Computed values

| formula | symmetry | system | functional | remark | result |
|---|---|---|---|---|---|
| wurtzite AlN | P63mc | Sb on Al's site, neutral, averaged over directions | HSE06 (partly with r²SCAN force constants) + T-matrix and Boltzmann transport | the same calculation in r2SCAN missed its lab check | lattice thermal conductivity at 300 K (1e17 defects/cm³) 337 W/(m K); lattice thermal conductivity at 300 K (1e18 defects/cm³) 316 W/(m K); lattice thermal conductivity at 300 K (1e19 defects/cm³) 237 W/(m K); lattice thermal conductivity at 300 K (1e20 defects/cm³) 102 W/(m K); lattice thermal conductivity at 300 K (1e21 defects/cm³) 26.8 W/(m K) |
| aqueous [TaF7]²⁻ | - | capped trigonal prismatic, singlet | B3LYP-D4/C-PCM with no outer waters | - | zero-point energy 36.0 kJ/mol; harmonic wavenumber of the symmetric stretch of the bonds to Ta 604 cm-1; coordination number of Ta 7 |
| gas-phase dissociative electron attachment e⁻ + Et2S → CH3CHSCH2CH3 + H⁻ | - | parent molecule: diethyl sulfide | CCSD(T)//ωB97X-D3(BJ) | not checked against measurements | thermochemical threshold energy at 0 K 3.19 eV |
| breakdown of (CH₃)₂NNH₂ already adsorbed on tungsten (110) into N(CH₃)₂* and NH₂* | - | - | harmonic transition-state theory on RPBE//rev-vdW-DF2 | - | log10 of the forward rate constant in s⁻¹ (200 °C) 10.9; log10 of the forward rate constant in s⁻¹ (300 °C) 11.3; log10 of the forward rate constant in s⁻¹ (400 °C) 11.7; log10 of the backward rate constant in s⁻¹ (300 °C, per site at unit coverages) -9.9; log10 of the reaction probability per collision from the gas (300 °C) -1.0 |